## Zn₃SrSb₃ (space group R3̄, no. 148), neutral Zn interstitial, supercell size: 28 atoms, reference: pure elements
optB88-vdW results
remark: doubtful: it includes the strain energy of another functional's geometry
formation energy: -0.21 eV

## Nb₂Ta₂Ti₂C₃ (space group C2/m, no. 12)
r²SCAN results
density of states within about 0.2 eV of the Fermi energy: 0.389 states/eV per atom

## InMg₇ (space group Fm3̄m, no. 225)
r²SCAN+SOC results
remark: doubtful
density of states within about 0.4 eV of the Fermi energy: 0.375 states/eV per atom

## Ga₄Zn₃Sr₂Si (space group P4̄m2, no. 115), neutral Zn monovacancy (5-fold site), supercell size: 30 atoms, reference: pure elements
r²SCAN results
formation energy: 1.17 eV

## Ba2YSnO6 (space group Fm-3m)
r²SCAN results
density of states within about 0.4 eV of the Fermi energy: 0.778 states/eV per atom
arithmetic mean of the Voigt and Reuss shear moduli: 64.92 GPa
Young's modulus E in the Hill approximation: 166.9 GPa
elastic stiffness constant C11: 252.7 GPa
elastic stiffness constant C12: 68.32 GPa
elastic stiffness constant C44: 51.17 GPa

## CaPtPb2O6 (space group Cmmm), neutral H interstitial, 30-atom cell, from the pure elements
PBEsol results
formation energy: -0.59 eV

## Ni₄PdS₈ (space group F4̄3m, no. 216), (001) surface plane, slab thickness = 4.7 Å
r²SCAN results
specific surface energy: 0.35 J m⁻²

## Ga₄GeSb₂Te (space group I4̄2m, no. 121), substitutional Al impurity at the Ga site, substituted fraction x = 1/16
r²SCAN results
energy of substitution: -0.05 eV